DFT results

PBEsol gives B19 IrW ((001) plane strained biaxially by +1.5%) a longest distance from W to its first shell of neighbours of 2.798 Å and a strain normal to the (001) plane of -0.900 %.